First-principles data

[rev-vdW-DF2] ZrO2(-111) (monoclinic, clean surface), ordered monolayer of the thiol C8H18S (R-SH → RS* + H*, R = octyl, H* on a surface anion), 2.25 molecules per square nanometre, with 1 in the computational cell: tail gauche bond count = 0 per cell, mean number of surface anchoring bonds = 2 per molecule, mean bonding distance between sulfur in the molecule and zirconium in the surface = 2.75 Å
[rev-vdW-DF2] alpha-cristobalite SiO2 (101) surface carrying 4.9 × 10¹⁴ single silanols/cm², band of the antisymmetric C-H stretch of CH3 bonded to C (2 modes per cell) at the reacting site after the step O-H* + Si(nPr)(OMe)3 → O-Si(nPr)(OMe)2* + MeOH, cell area 1.6 nm² (remark: the product may have lower forms): avg. bond length (stretching bonds) = 1.103 Å
[harmonic transition-state theory on rev-vdW-DF2] CHOH(ads) → HCO(ads) + H(ads) on the Mo(321) surface (remark: this method missed its lab check on barriers): log10(kf/s⁻¹) at 200 °C = 10.2, log10(kf/s⁻¹) at 300 °C = 10.8, log10(kf/s⁻¹) at 400 °C = 11.1, log10 of the site-normalized backward rate constant in s⁻¹ at unit coverages, 300 °C = -3.4
[LAK on r2SCAN geometries] non-crystalline In-Zn oxide of metal composition In:Zn = 1:3, O atom (bonded to 1 In and 3 Zn; 3.07 Å from the defect) at an O vacancy (charge 0; the missing O was bonded to 2 In and 2 Zn; nearest metals Zn at 1.6 Å, In at 2.0 Å, Zn at 2.2 Å, In at 2.6 Å and Zn at 2.7 Å) (remark: such values missed their lab check; a learned potential made the glass; it may ionize in a larger cell): ¹⁷O quadrupole coupling C_Q (eQV_zz/h) = 0.98 MHz
[rev-vdW-DF2 on r2SCAN+rVV10 geometries] single Sb atom on freestanding pristine monolayer PtSe2 in the 1T phase (remark: the same calculation in r2SCAN+rVV10 missed its lab check; may not be converged; a lower state that displaces an atom of the sheet isn't counted): depth of the deepest binding site below the free-atom energy (positive if bound) = 1.26 eV
[HSE06+rVV10 on r2SCAN+rVV10 geometries] Bi adatom on a free-standing 1H-MoS2 monolayer with two neighbouring V_S2 column vacancies, top and bottom S missing in each (remark: the same calculation in r2SCAN+rVV10 missed its lab check): depth of the deepest binding site below the free-atom energy (positive if bound) = 3.58 eV, penetration transition-state energy vs. free atom = -0.74 eV, energy change from an adatom on the pristine sheet to the most stable site = -3.21 eV, ETS for penetration vs. adatom on the pristine sheet = -0.37 eV
[transition-state theory on r2SCAN+rVV10] amorphous MoO3 with 4.1 OH/nm² (model of the native oxide on Mo), reaction O-H* + HfCl4 → O-HfCl3* + HCl at a full inhibitor layer of aniline (bound by aniline + OH* → C6H6N* + H2O; 2.7 per nm²), less one molecule per cell,, in-plane cell area 1.46 nm², pressure of the gas 10 Pa (remark: not checked against measurements; from a constrained structure, not a true saddle; one patch of a glass that a learned potential made; with estimated vibrations): Arrhenius Ea of the reaction from the adsorbed state at 250 °C = 0.54 eV, log10(A / s⁻¹) for the reaction from the adsorbed state at 250 °C = 13.1, log10 of the rate constant from the adsorbed state in s⁻¹ at 250 °C = 7.9, log10 γ (γ = reaction probability per collision) at 250 °C = 0.0
[rev-vdW-DF2//r2SCAN+rVV10] clean Si(001)-2×1 with a single Sn atom immediately beneath the site, reaction PH3(g) → PH2* + H* (dissociative adsorption) at the two atoms of one dimer (bare Si and bare Si), 2.36 nm² surface cell (remark: r2SCAN+rVV10 missed its lab check on barriers; the adsorbed state is at another site): transition-state energy relative to the adsorbed state = 0.75 eV
[LAK on r2SCAN geometries] Al-substituted ZnO (P63mc, Zn-site dopant fraction 2.78%, dopant concentration 1.2×10²¹ cm⁻³), neutral dopants in a periodic supercell, undoped r2SCAN lattice parameters, without SOC (remark: not checked against measurements): doped-to-undoped band velocity ratio at the Fermi surface, corrected for supercell band folding = 1, spectral weight retained by the unfolded band at EF = 99 %, fraction of the band's weight on aluminum at the Fermi surface = 0.6 %, Fermi-surface band character from the original atom on the dopant site, before substitution = 1.2 %
[rev-vdW-DF2//r2SCAN+rVV10] clean Co(0001), WF6 adsorbed, 0.84 nm² supercell (remark: this method missed its lab check on desorption): molecular adsorption energy, E(surface + molecule) − E(surface) − E(molecule) = -0.18 eV
[r2SCAN-D4//ωB97X-D3(BJ)] gas-phase dissociative electron attachment e⁻ + Al(tBu) → Al⁻ + tBu (remark: not checked against measurements): 0 K thermochemical threshold energy = 1.56 eV
[DFT-r2SCAN] Pca2_1 ZrO2:Ge with 3.12% Ge on the cation sublattice and 3.12% uncompensated O vacancies on the O sublattice, fully relaxed, single Zr31GeO62 SQS (remark: not checked against measurements): lattice parameter a = 5.295 Å, lattice parameter b = 5.068 Å, unit-cell dimension along the c axis = 5.109 Å
[PBEsol ΔSCF on r2SCAN+rVV10 geometries] hydroxylated monoclinic HfO2(-111), with 2.3 terminal OH and 2.3 bridging OH per nm², surface O atom (bonded to 3 Hf, and to Mo of the adsorbate; 1.1 Å below the adsorbate-free surface's top heavy atom) beside intact adsorbed MoF6, coverage 0.76 per nm² (remark: its lab check passed, but had no case like this; partly dissociated, with a bond stretched by over 18%): binding energy Eb of the oxygen 1s level with respect to the vacuum level of the surface without adsorbates (calibrated to one measured line) = 536.11 eV, ΔBE(O 1s) vs. the substrate peak = 0.76 eV
[ωB97M-V//ωB97X-D3(BJ)] gaseous Mg(NMe2), name: (dimethylamido)magnesium: Mg 3s contribution to the orbital occupied by the extra electron at the optimized anion geometry = 77 %, N 2p contribution to the orbital occupied by the extra electron at the optimized anion geometry = 5 %, N 2s contribution to the orbital occupied by the extra electron at the optimized anion geometry = 4 %, fraction of the excess-electron orbital not spanned by the occupied free-atom shells at the anion equilibrium geometry = 13 %, r_rms (added-electron orbital, anion at its optimized geometry) = 2.4 Å
[PBEsol + dilute-defect thermodynamics] Ni2Si (Pnma), Vac_Ni, site with mult. 4 and site symm. .m., lowest in energy of those found (remark: the same calculation in r2SCAN missed its lab check on diffusion in compounds): E_f^eff (300 °C, stoichiometric) = 0.90 eV, Arrhenius formation energy at 300 °C in Ni-rich material (0.2 at.% excess Ni) = 1.20 eV, Arrhenius formation energy at 300 °C in Si-rich material (0.2 at.% excess Si) = 0.10 eV
[PBE0-D3(BJ) on r2SCAN+rVV10 geometries] amorphous phase of GeO2, reaction Ge-O + HF → Ge-F + H-O of one molecule with one Ge-O bond, for one 1.73 Å Ge–O bond chosen for its low-energy transition state, attacked Ge coordinated by 4 O, leaving O by 2 Ge, Ge–O–Ge angle 130° (remark: not checked against measurements; a learned potential made the glass): energy of the unreacted molecule adjacent to the bond vs. the isolated molecule and guest-free glass = -0.46 eV
[PBEsol (partly with r2SCAN force constants) + T-matrix and Boltzmann transport] 3C-SiC, Ca_Si, defect density 1e20 cm-3, +1 charge state, 3 unpaired spins, electron-phonon scattering not included (remark: the same calculation in r2SCAN missed its lab check on dopants that give free carriers; the defect's scattering is probably a little low; leaves out scattering by the defect's spin or reorientation; from a small supercell, whose images affect the defect strongly): average inverse phonon lifetime due to defects at 2 THz = 2.0 ns⁻¹, average inverse phonon lifetime due to defects at 3 THz = 42 ns⁻¹, average inverse phonon lifetime due to defects at 4 THz = 420 ns⁻¹, average inverse phonon lifetime due to defects at 6 THz = 67 ns⁻¹, average inverse phonon lifetime due to defects at 8 THz = 110 ns⁻¹, average inverse phonon lifetime due to defects at 12 THz = 130 ns⁻¹
[ωB97M(2)//PBE0-D3(BJ)] gas-phase reaction Si(iBu)4 → SiH(iBu)3 + Me2C=CH2 (remark: not checked against measurements): ΔH‡_298K for a single step = 334.3 kJ/mol
[DFT-r2SCAN] R3m InGaZnO4 with 25% of the Zn atoms replaced by Mg (3.1×10²¹ cm⁻³), crystal with Ga and Zn segregated by layer, superlattice of neutral dopant atoms, dopant-free r2SCAN cell parameters (remark: not checked against measurements): mean linear eigenstrain of the cell = -0.042 %, fractional change in the c lattice constant if the supercell were relaxed = -0.466 %, lattice strain perpendicular to the c axis upon cell relaxation = 0.169 %, linear lattice strain per unit dopant concentration = -0.14 Å^3, calculated bandgap shift caused solely by the dopants' lattice strain = 0.016 eV
[r2SCAN+rVV10 on rescaled r2SCAN geometries] Cu (Fm-3m), P trapped at a vacancy, P next to 12 Cu (remark: not checked against measurements): ZPE-uncorrected E_bind(P_i–vacancy) with attraction taken as positive = 3.75 eV, P–vacancy binding energy (relative to interstitial P, positive for attraction, with r2SCAN ZPE correction) = 3.78 eV
[PBE0-D3(BJ)/SMD//B3LYP-D4] the aqueous cleavage of the Si-Cl bond of Si(OSiH3)(OH)2-Cl (a cluster model of SiO2 with leftover Cl) by HF2⁻, 3 further explicit waters, etchant at 1 mol/L, associative path (remark: this method missed its lab check): G(reactant complex) − G(separated reactants) at 25 °C = -0.7 kJ/mol, Gibbs free energy change at 25 °C from the separated reactants to transition state 1 (Si-F bond-forming step) = 34.1 kJ/mol, ΔGIM relative to the sum of the isolated reactants (adduct intermediate, T = 25 °C) = 5.2 kJ/mol, Gibbs energy of the Si–Cl cleavage transition state (TS2) at 25 °C measured from the reactants at infinite separation = 11.1 kJ/mol, ΔG(separated reactants → product complex) at 25 °C = -56.0 kJ/mol
[binary-encounter-Bethe (BEB) theory on Hartree-Fock orbitals with an ωB97M-V threshold] gaseous ZrO(OH), name: hydroxooxozirconium (remark: not checked against measurements; Hartree-Fock's electronic state may differ from DFT's): electron-impact ionization rate constant (Maxwellian EEDF, Te = 2 eV) = 9.7e-16 m³/s, electron-impact ionization rate constant (Maxwellian EEDF, Te = 3 eV) = 4.3e-15 m³/s, electron-impact ionization rate constant (Maxwellian EEDF, Te = 5 eV) = 1.8e-14 m³/s, electron-impact ionization rate constant (Maxwellian EEDF, Te = 10 eV) = 6.7e-14 m³/s
[r2SCAN+rVV10 on rescaled r2SCAN geometries] AuAl2 (Fm-3m), interstitial Cl, another low site, Cl next to 2 Al and 2 Au, host Al displaced off the lattice sites, 1.67 Å from the nearest ideal Al site (remark: not checked against measurements): ZPE-uncorrected site energy measured from the r2SCAN-preferred chlorine site (coordination of 4 Al and 1 Au, host gold displaced off the lattice sites) = 0.22 eV
[a collision-limit estimate on ωB97M(2)//PBE0-D3(BJ)] the gas-phase reaction ZnH(NMe2) → ZnH + NMe2 (remark: not checked against measurements): upper-bound log10 k(p→∞) at 200 °C, with k in s⁻¹ = -15.1, upper-bound log10 k(p→∞) at 300 °C, with k in s⁻¹ = -9.3, upper-bound log10 k(p→∞) at 400 °C, with k in s⁻¹ = -5.3